{"formula": "Mo((CH3)3CN)2(N(CH3)2)2 adsorbed on Mo(111)", "xc": "detailed balance with unit sticking on r²SCAN+rVV10//rev-vdW-DF2", "remark": "the same calculation in rev-vdW-DF2 missed its lab check on binding energies; some starts fell apart, so it may be short-lived", "log10(k_des/s⁻¹) at 200 °C": -35.5, "log10(k_des/s⁻¹) at 300 °C": -25.1, "log10(k_des/s⁻¹) at 400 °C": -17.8}
{"formula": "H2O on Al/Ni-terminated NiAl(110) with 10.7 preadsorbed O atoms/nm²", "case": "0.94 nm² of surface per periodic cell", "xc": "optB88-vdW//rev-vdW-DF2", "remark": "the same calculation in rev-vdW-DF2 missed its lab check on clean surfaces; the surface itself rearranges", "adsorption energy, with more negative values meaning stronger binding [eV]": -1.23, "weakening of adsorption relative to the clean surface (positive if weaker) [eV]": -0.67}
{"formula": "Nb- and N-doped o-HfO2 (Pca2₁), Nb on 3.12% of cation sites and N on 1.56% of anion sites", "case": "stress-free, one Hf31NbO63N SQS, monodomain, 1 = long axis, 3 = polarization direction with fluorite as the nonpolar reference", "xc": "GGA-PBEsol", "remark": "not checked against measurements", "piezoelectric constant e33 [C/m2]": -1.31, "piezoelectric constant e31 [C/m2]": -1.68, "piezoelectric constant e32 [C/m2]": -1.49, "piezoelectric constant e15 [C/m2]": -0.27, "piezoelectric constant e24 [C/m2]": 0.73}
{"formula": "dissociative electron attachment to gas-phase SO2Cl2 yielding SOCl2⁻ + O", "xc": "B2GP-PLYP-D3(BJ)//ωB97X-D3(BJ)", "remark": "not checked against measurements", "thermochemical threshold at 0 K [eV]": 1.39}
{"formula": "gas-phase dissociative ionization e⁻ + BCl(NMe3) → B(NMe3)⁺ + Cl + 2 e⁻", "xc": "r²SCAN-D4//ωB97X-D3(BJ)", "remark": "not checked against measurements", "thermochemical threshold at 0 K [eV]": 10.22}
{"formula": "Ti(N(CH3)2)4 adsorbed on Si-terminated C49-TiSi2(021) (axes a < c < b)", "xc": "detailed balance with unit sticking on rev-vdW-DF2", "remark": "this method missed its lab check on binding energies", "log10(k_des/s⁻¹) at 200 °C": 6.2, "log10(k_des/s⁻¹) at 300 °C": 9.2, "log10(k_des/s⁻¹) at 400 °C": 11.3}
{"formula": "gas-phase reaction InCl2(NiPr2) → InHCl2 + iPrN=CMe2", "xc": "r²SCAN-D4//PBE0-D3(BJ)", "remark": "not checked against measurements", "single-step enthalpy barrier at 298 K [kJ mol⁻¹]": 123.1}
{"formula": "the gas-phase dissociative ionization e⁻ + HNiPr2 → NiPr2⁺ (rearranged) + H + 2 e⁻", "case": "parent molecule: diisopropylamine", "xc": "PBE0-D3(BJ)//ωB97X-D3(BJ)", "thermochemical threshold at 0 K [eV]": 8.97}
{"formula": "dissociative electron attachment to gas-phase BHCl2 yielding BHCl⁻ + Cl", "xc": "PBE0-D3(BJ)//ωB97X-D3(BJ)", "remark": "not checked against measurements", "thermochemical threshold at 0 K [eV]": 4.65}
{"formula": "Ta(N(CH3)2)3 → Ta(N(CH3)2)2 + N(CH3)2 (all species adsorbed, Al3Ta(110), Al termination)", "xc": "optB88-vdW//rev-vdW-DF2", "remark": "the same calculation in rev-vdW-DF2 missed its lab check", "energy barrier for the surface reaction from the adsorbed initial state [eV]": 1.01}
{"formula": "β-Si3N4(0001) slab carrying 6.0 OH and 6.0 NH surface groups per nm²", "case": "reaction O-H* + MoCp2H2 → O-MoH2(C5H5)* + CpH (MoCp2H2 = bis(cyclopentadienyl)dihydridomolybdenum), A = 1.50 nm², P = 10 Pa", "xc": "transition-state theory on ωB97M-V//r²SCAN+rVV10", "remark": "r2SCAN+rVV10 missed its lab check on sticking probabilities; the slab has a lower form", "decadic logarithm of the rate coefficient in s⁻¹ for reaction out of the adsorbed state at 250 °C": -6.7}
{"formula": "oxidation of the Si–Ge bond in the SiGe cluster model Si(GeH3)(OH)2-GeH3 by HOCl in aqueous solution", "case": "explicit solvation by 3 extra waters, 1 molar etchant, oxidation in more than one elementary step", "xc": "ωB97M-V/SMD//B3LYP-D4", "remark": "this method missed its lab check; in ωB97M-V/SMD it lies below a neighboring minimum, so is no barrier from that side", "ΔG‡(TS1) vs. separated reactants (Si–O formation + H transfer, 25 °C) [kJ mol⁻¹]": 64.8}
{"formula": "ordered Sc0.125Al0.875N", "sg": "Cm", "case": "Ru atom occupying a Sc lattice site, alloy with an ordered atomic arrangement", "xc": "r²SCAN", "remark": "the spin is unsure", "m_loc(Ru), q = +2, PAW-sphere projection [Bohr magnetons]": 0.64, "m_loc(Ru), q = 0, PAW-sphere projection [Bohr magnetons]": 0.67, "m_loc(Ru), q = -2, PAW-sphere projection [Bohr magnetons]": 2.07}
{"formula": "near-interfacial V_O in an amorphous Al2O3/InGa3Zn2O8 bilayer, both layers amorphous", "case": "2.6 Å into the amorphous InGa3Zn2O8 from interface 1, total charge +1, reaction: H in the O vacancy → the vacancy + H on a nearby anion", "xc": "r²SCAN + transition-state theory with a kT/h prefactor", "remark": "one path at one site in one model; not checked against measurements", "log10(kf/s⁻¹) with zero-point energy correction at 125 °C": 2.3, "log10(kf/s⁻¹) with zero-point energy correction at 400 °C": 6.9}
{"formula": "reaction iPr-dad* → CH3CH(CH3)NCHCNCH(CH3)CH3* + H* on Co/Si-terminated CoSi(100)", "case": "iPr-dad: 1,4-diisopropyl-1,4-diazabutadiene", "xc": "rev-vdW-DF2", "remark": "this method missed its lab check", "energy barrier for the surface reaction from the adsorbed initial state [eV]": 0.49, "transition-state energy relative to the gas-phase reactant [eV]": -2.31}
{"formula": "WCl6 + CH3 → WCl5 + CH3Cl (abstraction, gas phase)", "xc": "transition-state theory with Eckart tunneling on ωB97M-V//ωB97X-D3(BJ)", "remark": "not checked against measurements; overstated, as the saddle lies below the reactants; strong spin-orbit coupling is left out", "high-pressure-limit log₁₀(reaction efficiency per collision) at 100 °C": -2.5, "high-pressure-limit log₁₀(reaction efficiency per collision) at 200 °C": -2.4, "high-pressure-limit log₁₀(reaction efficiency per collision) at 300 °C": -2.4, "high-pressure-limit log₁₀(reaction efficiency per collision) at 400 °C": -2.3}